First-principles data

PBEsol ΔSCF on HSE06 geometries predicts that a Si atom (bonded to 1 N at 1.85 Å and 3 Si at 2.33 to 2.45 Å; bonded to the added N; 2.4 Å into the Si from the interface) at a Si dangling bond (backed by three Si) with N in place of the Si (charge 0; 1.8 Å into the Si from the interface) in a stack of nitrided SiO2 layer on (001)-oriented Si (remark: atoms' shifts narrowly missed their lab check; one small model of the interface; the frozen core made Si's shifts 12% too large in test molecules) has a Si 2p core-level binding-energy shift ΔEB from the average peak position inside the pristine silicon of 0.74 eV, a Si 2p binding energy shift due to initial-state effects, relative to the line averaged over the silicon interior before the defect is introduced of 0.65 eV and a total minus initial-state Si 2p binding energy shift, both relative to the interior average of the defect-free Si of 0.09 eV.